{"compound": "single Mo atom on freestanding 1H-phase NbS2 monolayer with two S vacancies on opposite faces at nearest sites", "system": "at the transition state for crossing the sheet", "method": "rev-vdW-DF2", "deformation energy, E_def, of the 2D sheet [eV]": 2.87}
{"compound": "amorphous In-Zn oxide (In:Zn = 5:1)", "system": "O atom (neighbours Zn at 1.98 Å (which has 5 O), Zn at 2.07 Å (4 O), Zn at 2.09 Å (5 O), In at 2.20 Å (5 O); 2.34 Å from the defect) with the most spin in its sphere at an O vacancy holding two H (charge +1; as two H on metals; the missing O was bonded to 3 In; nearest metals In at 2.1 Å, In at 2.1 Å, In at 2.2 Å, Zn at 3.3 Å and Zn at 3.4 Å)", "method": "LAK on r²SCAN geometries", "remark": "a learned potential made the glass; the structure isn't a minimum in HSE06; this form is never the stable one in HSE06", "oxygen-17 isotropic hyperfine coupling (HFC) [MHz]": -59.0, "¹⁷O hyperfine coupling Axx (smallest-magnitude principal value) [MHz]": -19.0, "¹⁷O hyperfine principal value (intermediate in magnitude) [MHz]": -20.0, "oxygen-17 principal hyperfine parameter A of largest magnitude [MHz]": -139}
{"compound": "beta-Si3N4", "space_group": "P63/m", "system": "Cd on Si's site, in its lowest form at each charge", "method": "hybrid DFT (HSE06)", "remark": "not checked against measurements", "formation enthalpy change ΔHf of the defect (q = -2, EF = E_VBM) at -1.5% hydrostatic volumetric strain [meV]": 387, "formation enthalpy change ΔHf of the defect (q = -2, EF = E_VBM) at +1.5% hydrostatic volumetric strain [meV]": -384, "strain-induced shift in formation energy under -2% in-plane biaxial strain on (001), q = -2, EF = E_VBM [meV]": 696, "strain-induced shift in formation energy under +2% in-plane biaxial strain on (001), q = -2, EF = E_VBM [meV]": -751, "formation energy at -1% strain under [100] uniaxial stress relative to the unstrained crystal, charge state -2, energetically most favourable orientation, Fermi level at the valence band maximum [meV]": 32, "formation energy at +1% strain under [100] uniaxial stress relative to the unstrained crystal, charge state -2, energetically most favourable orientation, Fermi level at the valence band maximum [meV]": -156}
{"compound": "non-crystalline InGaZnO4", "system": "O atom (bonded to 2 In and 2 Ga at 1.82 to 2.61 Å), defect-free quenched configuration #7", "method": "r²SCAN with semicore states", "remark": "such values missed their lab check; a learned potential made the glass", "C_Q (e²qQ/h) of ¹⁷O [MHz]": 3.34}
{"compound": "zinc-blende GaAs", "space_group": "F-43m", "system": "O on As's site next to Si on Ga's site, charge +2, atom: Si with 1 O at 1.63 Å and 3 As at 2.40 to 2.48 Å, part of the defect", "method": "PBEsol ΔSCF on r²SCAN geometries", "remark": "such values missed their lab check; one k-point can split like atoms by about 0.3 eV; the frozen core may make Si's shifts 10 to 20% too large; less sure, as charge may have moved towards the hole", "Si 2p core-level shift with respect to Si_Ga in the +1 charge state [eV]": 0.48}
{"compound": "CH2CNH adsorbed on the Si-terminated TaSi2(10-12) surface", "method": "optB88-vdW//rev-vdW-DF2", "remark": "the same calculation in rev-vdW-DF2 missed its lab check on binding energies", "adsorption Gibbs free energy ΔG_ads(T, p) at T = 200 °C and p = 10 Pa, harmonic approximation [eV]": -0.94, "adsorption Gibbs free energy ΔG_ads(T, p) at T = 300 °C and p = 10 Pa, harmonic approximation [eV]": -0.65, "adsorption Gibbs free energy ΔG_ads(T, p) at T = 400 °C and p = 10 Pa, harmonic approximation [eV]": -0.36}
{"compound": "amorphous Al2O3 with 7.2 OH/nm²", "system": "reaction Ru(tmm)(CO)3 → Ru(tmm)(CO)2* + CO (Ru(tmm)(CO)3 = tricarbonyl(trimethylenemethane)ruthenium) at a full inhibitor layer of bis(dimethylamino)dimethylsilane (bound by SiMe2(NMe2)2 + H* → SiC4H12N* + C2H7N; 1.8 per nm²), less one molecule per cell,, cell footprint 1.11 nm², gas pressure set to 10 Pa", "method": "transition-state theory on HSE06-D3(BJ)//r²SCAN+rVV10", "remark": "not checked against measurements; an unconfirmed saddle; one patch of a glass that a learned potential made; the slab has a lower form; with estimated vibrations", "Arrhenius activation energy of the reaction from the adsorbed state at 250 °C [eV]": 1.66, "log10 of the surface reaction rate constant relative to the adsorbed state, k in s⁻¹, T = 250 °C": -2.5, "log10 of the back-reaction rate constant in s⁻¹ at 250 °C": 4.6, "log10 γ (γ = reaction probability per collision) at 250 °C": -13.1}
{"compound": "rutile GeO2", "space_group": "P42/mnm", "system": "interstitial H, charge +1, atom: O with 1 H at 0.99 Å and 3 Ge at 2.01 to 2.06 Å, 1.0 Å from the defect", "method": "r²SCAN ΔSCF", "remark": "such values missed their lab check", "O 1s core-level shift relative to the perfect crystal [eV]": 2.27, "O 1s initial-state CLS vs. defect-free bulk [eV]": 2.05, "final-state relaxation contribution to the O 1s BE shift from the perfect-lattice value [eV]": 0.22}
{"compound": "lone Ti adatom on a suspended 1H-MoS2 sheet, one layer thick, with a 21.8° tilt boundary of pentagons and heptagons with S-S bonds", "system": "as adsorbed, periodic sheet model with 120 atoms", "method": "r²SCAN+rVV10", "remark": "the cell has a second, opposite boundary", "E_HOMO vs. vacuum level on the side with the atom [eV]": -5.51, "E_LUMO − E_vac (atom side) [eV]": -5.45}
{"compound": "wurtzite GaN", "space_group": "P63mc", "system": "F on N's site, neutral, F relaxed off the site, like an interstitial beside a vacancy, 1e20 defects/cm³, averaged over directions", "method": "HSE06 (partly with r²SCAN force constants) + T-matrix and Boltzmann transport", "remark": "the same calculation in r2SCAN missed its lab check; rough, as an atom is too loosely held to be harmonic", "lattice thermal conductivity at 300 K with a boundary scattering length of 20 nm [W/(m·K)]": 15.8, "lattice thermal conductivity at 300 K with a boundary scattering length of 100 nm [W/(m·K)]": 31.2, "lattice thermal conductivity at 300 K with a boundary scattering length of 1000 nm [W/(m·K)]": 47.5}
{"compound": "the gas-phase dissociative ionization e⁻ + MoOFCl → MoFCl + O⁺ + 2 e⁻", "method": "ωB97M-V//ωB97X-D3(BJ)", "remark": "not checked against measurements", "thermodynamic threshold energy at 0 K [eV]": 20.38}
{"compound": "surface reaction SiH3SiH2* → SiH3* + SiH2* on the Si termination of TiSi(210) indexed with b < c < a", "method": "RPBE//rev-vdW-DF2", "activation energy from the adsorbed reactant [eV]": 0.88}
{"compound": "otherwise H-covered Ge(001)-2×1", "system": "loss peak (mostly the symmetric Ge-H stretch of GeH3 bonded to Ge) in the infrared difference spectrum (after less before, reacting groups only, field normal to the surface, 20 cm-1 line width) of the step GeH3* → GeH* + H2(g) (at the two atoms of one dimer (Ge-GeH3 and Ge-H)), 2.6 nm² cell", "method": "r²SCAN+rVV10", "remark": "not checked against measurements; this method's intensities are noisy on Si and Ge, and weak ones by twofold or more; the product may have lower forms", "lost infrared intensity, normalised to one cell and quoted for a single line of matching height [km/mol]": 43}
{"compound": "Si dangling bond with three C neighbors and an added O atom near the polar 4H-SiC/SiO2 interface", "system": "depth 0.8 Å in the 4H-SiC, SiO2 on Si-face (0001), interface 1", "method": "hybrid DFT (HSE06)", "remark": "one site in one model; the passivant also bonds to other atoms", "total spin magnetic moment (q = -1) [μ_B]": 0.00, "nearest-neighbor distance of the O atom, to Si, charge state -1 [angstrom]": 1.599, "IAO charge on the oxygen atom (q = -1) [e]": -0.91}
{"compound": "unsupported (001) nanosheet comprising 6 cationic layers of orthorhombic Pca21-ZrO2", "system": "polar axis c, each side gains 2 HF for every 27 Å² cell, face names follow the film's polarization when cut", "method": "r²SCAN+rVV10", "remark": "not checked against measurements; the film left that phase as it relaxed, and what it became depends on the search", "mean d(M–F_2c) at the P⁻ surface [angstrom]": 2.16, "mean atoms-in-molecules (AIM) charge per F atom bonded to 2 cations at the negative (P−) polar face [e]": -0.79, "mean d(M–O_3c) at the P⁻ surface [angstrom]": 2.08, "mean atoms-in-molecules (AIM) charge per O atom bonded to 3 cations at the negative (P−) polar face [e]": -1.29, "average M–OH distance for OH bridging 2 metal centers on the P− side [angstrom]": 2.16, "average Bader charge qB of OH bridging 2 cations on the negatively polarised face [e]": -0.65}
{"compound": "SiF4 adsorbed on silanol-terminated α-cristobalite SiO2(101), 4.9 single (non-geminal) silanols per nm²", "system": "molecularly adsorbed at 0.61 per nm²", "method": "HSE06-D3//r²SCAN+rVV10", "remark": "the same calculation in r2SCAN+rVV10 missed its lab check", "adsorption energy, defined as E(adsorbate/surface) − E(surface) − E(free adsorbate) [eV]": -0.33}
{"compound": "W(110) at a terrace loading of 8.0 F/nm²", "system": "etch step *WOF + *F → WOF2(g) (the W is an adatom, and takes F from the terrace), cell area 1.13 nm²", "method": "RPBE//r²SCAN+rVV10", "remark": "not checked against measurements; a structure isn't fully relaxed; its electronic state is in doubt; other bonds change too; the open-shell product is less sure", "reaction energy to the separated products [eV]": 2.71, "energy cost of releasing the gaseous product from its lowest adsorbed form found [eV]": 2.61}
{"compound": "isolated neutral F–Ru atom pair", "system": "head-on impact, CM-frame energies, lowest electronic state obtained", "method": "scalar-relativistic LDA", "remark": "not checked against measurements", "internuclear separation at closest approach for E = 1000 eV [angstrom]": 0.4602, "internuclear separation at closest approach for E = 3000 eV [angstrom]": 0.3011}
{"compound": "dual cation-doped m-ZrO2 (P21/c) with Al on 6.25% and Ge on 3.12% of cation sites and charge-compensating vacancies on 1.56% of O sites", "system": "σ = 0, single SQS configuration, Zr29Al2GeO63", "method": "HSE06 on r²SCAN+rVV10 geometries", "remark": "not checked against measurements", "theoretical E_gap (counting any defect levels) [eV]": 5.0}
{"compound": "gas-phase reaction In(OMe)3 + H2S → In(OMe)2(SH) + MeOH", "method": "PBE0-D3(BJ)", "remark": "not checked against measurements", "ΔH_rxn at 298 K [kJ/mol]": -76.2, "reaction entropy change at 298 K, 1 bar [J/(mol K)]": 18}
{"compound": "amorphous indium zinc oxide with an atomic In:Zn ratio of 1:1", "system": "Zn atom (bonded to 5 O; 3.64 Å from the defect) at an O vacancy (charge 0; the missing O was bonded to 3 In and 1 Zn; nearest metals In at 2.0 Å, In at 2.4 Å, Zn at 2.6 Å, In at 2.8 Å and Zn at 3.4 Å)", "method": "DFT (r2SCAN)", "remark": "not checked against measurements; a learned potential made the glass; with the core hole its sign may differ", "Zn 1s binding energy shift without final-state effects, relative to the Zn average in the defect-free film [eV]": 0.01, "change in the atom's initial-state Zn 1s binding energy on introducing the defect [eV]": 0.18}
{"compound": "interstitial H atom at the Σ9 (221)[1-10] symmetric tilt boundary of CsCl-structured RuAl", "system": "most stable site, solute coverage of 1 atom per 0.80 nm²", "method": "DFT (r2SCAN)", "smallest H-Ru spacing around the H solute [angstrom]": 1.77, "smallest H-Al spacing around the H solute [angstrom]": 2.00, "q_Bader of the H solute [e]": -0.37, "volume of the Voronoi polyhedron around the H solute [Å^3]": 9.2}
{"compound": "Ru_1 on Mo(110)", "method": "r²SCAN+rVV10", "remark": "this method missed its lab check on barriers", "hopping barrier along the easiest diffusion direction [eV]": 0.725}
{"compound": "wurtzite GaN co-doped with Sr (25% of cation sites) and Ge (25% of cation sites)", "system": "σ = 0, single SQS configuration, Ga24Sr12Ge12N48", "method": "DFT (LDA)", "remark": "the same calculation in r2SCAN+rVV10 missed its lab check; the gap is narrow, which makes responses unsure", "ε∞ perpendicular to c": 6.51, "ε∞,∥": 6.55}